Computed values

Within r2SCAN+D4, Al substituting for C in SiC2N4 (Pn-3m) (1 in 8) is found to have a net spin moment of the cell of 1 μB and a largest spin moment on one atom of 0.224 μB. Neutral antisite Ta on the Y sublattice in M'-YTaO₄ (P2/c) (24-atom cell) was studied in DFT (PBE), where its net spin moment of the cell equals 2 μB. Within AM05, N substituting for O (site 5 of 6) in MgZn5O6 (Cm) (8.33% N) (remark: doubtful: the moment doesn't fit the electron count, so bands are partly filled on this k-mesh) is found to have a net spin moment of the cell of 0.883 μB and a largest spin moment on one atom of 0.355 μB. O substituting for F in InHF2 (P4/mmm) (25% O) was studied in WC, where its net spin moment of the cell equals 0.991 μB and its largest spin moment on one atom equals 0.739 μB. Within DFT (PBE), substitutional Ta on the Hf site in HfSiO₄ (I4₁/amd) (1 in 6) is found to have a net spin moment of the cell of 1 μB and a largest spin moment on one atom of 0.741 μB. Within DFT (PBEsol), Mo substituting for In in InGaO3 (R32) (1 in 8) (remark: doubtful: the moment doesn't fit the electron count, so bands are partly filled on this k-mesh) is found to have a net spin moment of the cell of 2.897 μB and a largest spin moment on one atom of 2.145 μB. A neutral As vacancy in Be2SiGeAs4 (I-4) (32-atom cell) was studied in DFT (PBEsol) (remark: doubtful: the moment doesn't fit the electron count, so bands are partly filled on this k-mesh), where its net spin moment of the cell equals 0.792 μB and its largest spin moment on one atom equals 0.112 μB. Substitutional S on the N site (site 2 of 4) in α-Si₃N₄ (1 in 16) was studied in PBE+D3 (remark: doubtful: the moment doesn't fit the electron count, so bands are partly filled on this k-mesh), where its net spin moment of the cell equals 0.899 μB and its largest spin moment on one atom equals 0.040 μB.